Computed values

According to r²SCAN+rVV10, AuIn15Ga16Sb32 (space group I-4m2) has a density of 5.75 g/cm³, an energy above competing phases of 32 meV/atom, a cohesive energy of 3.00 eV/atom and a states at Fermi level of 0.18 per eV per atom.